DFT results

Fe3Ni4Ga [P4/mmm, no. 123] / HISS (remark: doubtful: it relaxed to a cell whose proportions differ from the given one's by over 8%) / volume: 11.9 Å³ per atom
CdIn2S4 (cadmium thioindate) [P-42m, no. 111] / N12 (remark: without LO-TO splitting) / highest zone-center phonon: 323 cm⁻¹; vs experimental value: CdIn2S4 (spinel, Fd-3m): highest zone-centre phonon 366 cm⁻¹ (300 K, A1g, Raman)
Mg2AuAg [P4/mmm, no. 123] / PET-OMAD-S (machine-learned potential) (remark: without LO-TO splitting) / highest zone-center phonon: 262 cm⁻¹
CsRbZn2P2 [P-3m1, no. 164] / DFT-PBEsol / elastic constant C13: 10.11 GPa / elastic constant C33: 61.63 GPa / elastic constant C44: 16.89 GPa / Poisson's ratio (Hill average): 0.222 / longitudinal speed of sound in a polycrystal: 4.182 km/s / transverse speed of sound in a polycrystal: 2.501 km/s
Ca4Cu [Pm-3m, no. 221] / MACE-MPA-0 (machine-learned potential) / volume: 37.1 Å³ per atom
Sc3BiSeTe5 [Cm, no. 8], under biaxial strain of -2% in the (100) plane / DFT-HSE06 / calculated band gap: 1.23 eV
H4SnP2F2 [C2/m, no. 12], under biaxial strain of -3% in the (001) plane / r2SCAN+D3(BJ) / lattice constant a: 11.91 Å / lattice constant b: 3.879 Å / lattice constant c: 5.593 Å / density: 2.957 g/cm³ / mean distance to the nearest neighbour: 1.587 Å / shortest distance from H to its first shell of neighbours: 1.405 Å
K6Au2IBr3 [C2, no. 5] / r2SCAN+D4 / calculated band gap: 3.70 eV
CrRh3 [P63/mmc, no. 194] / DFT-r2SCAN / volume: 13.6 Å³ per atom
Nb4AsP3 [C2] / DFT-PBEsol / volume: 15.9 Å³ per atom
Ba2Co3S5 [Cmmm, no. 65] / DFT-HSE06 (remark: not the ground state) / calculated band gap: 0.00 eV
ZrTiAg2Si4 [P4mm, no. 99] / DFT-HSE06 / density of states within about 0.2 eV of the Fermi level: 0.349 states/eV per atom
B33 NiTi [Cmcm, no. 63] / DFT-PBEsol / lowest optical phonon at the zone centre (negative if imaginary): 155.1 cm⁻¹
Sr5CaAg4Hg2 [C2/m] / DFT-PBEsol / lowest optical phonon at the zone centre (negative if imaginary): 28.08 cm⁻¹
CaAu5 [F-43m, no. 216] / r2SCAN-L / density of states within about 0.4 eV of the Fermi level: 0.346 states/eV per atom
La3As2Bi [P-3m1, no. 164], at the lattice parameters of Y3As2Bi / DFT-HSE06 / lowest optical phonon at the zone centre (negative if imaginary): 92.62 cm⁻¹
CaPb3F8 [Pm-3m] / DFT-r2SCAN / formation energy: -2.97 eV per atom
YAuAgMg [F-43m, no. 216] / PET-OMat-S (machine-learned potential) / formation energy: -0.57 eV per atom
AgTi [P-6m2, no. 187] / HSE12 / calculated band gap: 0.00 eV
ScHfIrRh [F-43m, no. 216] / DFT-HSE06 / density of states within about 0.2 eV of the Fermi level: 0.547 states/eV per atom / mean Fermi velocity: 5.835 10⁵ m/s
Al3NAs2 [I-4m2, no. 119], under biaxial strain of +3% in the (001) plane / DFT-HSE06 / calculated smallest direct gap: 1.431 eV
ordered MgAs0.5P3.5 [P1, no. 1], under biaxial strain of -1% in the (001) plane / PBEsol0+SOC / calculated smallest direct gap: 1.732 eV / energy relative to the unstrained cell: 1.511 meV/atom / mean in-plane stress, positive in tension: -1.253 GPa
Rh3Co [Pm-3m, no. 221] / optB86b-vdW / volume: 13.1 Å³ per atom
SrAuCuGe2 [I-4m2, no. 119] / DFT-r2SCAN / resistivity from phonons at 300 K (in the basal plane): 23.03 μΩ cm / resistivity from phonons at 300 K (along c): 11.55 μΩ cm / electron-phonon coupling constant λ: 0.489 / electrons' mean free path at 300 K: 8.268 nm